Calculated properties

PET-MAD-S 1.6 (machine-learned potential) gives Sr3Pd6Sn3AsP2 (Fmm2) an arithmetic mean of the Voigt and Reuss shear moduli of 27.08 GPa, a Young's modulus (Voigt–Reuss–Hill average) of 72.58 GPa, an ω_max(Γ) of the simulation cell of 261.5 cm^-1, an E_mix (ref. SrPd2SnP and SrPd2SnAs, both I4mm) of -3.425 meV/atom, a Poisson's ratio (Voigt–Reuss–Hill average) of 0.340 and a vL (polycrystal) of 3.913 km s⁻¹.